Calculations on H3F6N (No. 146) with r2SCAN+D3 yield an atomic volume of 11.2 Å^3/atom.

With r2SCAN+rVV10, we obtain for caesium bromate (No. 160) a theoretical density of 4.51 g/cc, an energy above the lowest-energy combination of other phases of 108 meV per atom and an E_coh of 2.92 eV/atom.

With r²SCAN, we obtain for CrScMnSe4 (No. 10) a formation energy of -1.18 eV/atom.

With r²SCAN, we obtain for BaNi2P2 (I4/mmm) a theoretical density of 5.74 g/cc, an energy above the lowest-energy combination of other phases of -6 meV per atom, an E_coh of 4.50 eV/atom and a total density of states (TDOS) at EF of 0.67 per eV per atom.

With phonons alone in PBEsol, at 300 K, we obtain for Al3Ga6Co2Ba (No. 191) an electron mean free path at 300 K of 19.2 nm.

With isotropic Eliashberg theory in PBEsol, we obtain for NiAs-type niobium(II) sulfide a superconducting transition temperature from isotropic Eliashberg theory of 15.0 K.

With r²SCAN, we obtain for gold dioxide (No. 136) a net magnetic moment μ of 0.00 μB per atom.

Calculations on CsHfOF3 (Pmmm) with r2SCAN+rVV10 yield a formation energy of -3.67 eV/atom.

With r2SCAN+rVV10, we obtain for molybdenum triselenide (No. 11) a formation energy of -0.31 eV/atom.

Calculations on defect chalcopyrite zinc selenogallate with DD-r2SCANH with spin-orbit coupling yield a calculated electronic band gap of 2.77 eV. In the lab, it shows a band gap of 2.2 eV (defect chalcopyrite, 298 K, approximate).

With r²SCAN, we obtain for VTaAg2O6 (No. 26) an energy above the lowest-energy combination of other phases of 56 meV per atom.

Calculations on GaSi2As (No. 156) with GGA-PBEsol yield a fully quasi-harmonic average linear thermal expansivity at 300 K using the PBEsol functional of 4.6 ppm/°C and a PBEsol percentage of the other modes' thermal expansion cancelled at 300 K by phonons that stiffen on expansion of 19 %.

With r²SCAN, we obtain for ordered PtAs1.5P0.5 (No. 148) a static dielectric constant κ of 25.2.

With r2SCAN+rVV10, we obtain for NbO2I (No. 15) (spin-restricted) an atomic volume of 19.3 Å^3/atom.

Calculations on TaSbO4 (No. 9) with r2SCAN+rVV10 yield a formation energy of -2.46 eV/atom.

With r²SCAN, we obtain for Li2VP2 (P-3m1) (remark: the magnetic order is undecided) a highest magnetic moment on any atom of 1.31 μB, a spontaneous magnetization of 0.18 T, an absolute DOS spin polarization at EF of 76 % and a FM stabilisation energy against the most favourable competing order of 1 meV per magnetic atom.